Computed values

O vacancy decorated with 2 H atoms near the amorphous Al₂O₃/amorphous InGa₃Zn₂O₈ interface, 0.7 Å into the amorphous Al2O3 from interface 1 by r2SCAN meta-GGA (remark: one site in one model; one charge is only metastable; includes a wider rearrangement of the stack; the same calculation in HSE06 missed its lab check) => E(+2/+1) − EV, with EV of amorphous InGa₃Zn₂O₈ 4.05 eV
an O vacancy with added N near the interface of amorphous HfO2 on amorphous InGa3Zn2O8, 5.8 Å into the amorphous HfO2 from interface 1 by TASK (remark: one site in one model; a metastable level in HSE06; includes a wider rearrangement of the stack; the same calculation in HSE06 missed its lab check) => E(+4/+3) − EV, with EV of amorphous InGa₃Zn₂O₈ 1.26 eV, E(+3/+2) − EV, with EV of amorphous InGa₃Zn₂O₈ 1.62 eV, E(+2/+1) − EV, with EV of amorphous InGa₃Zn₂O₈ 2.20 eV, E(+1/0) − EV, with EV of amorphous InGa₃Zn₂O₈ 1.50 eV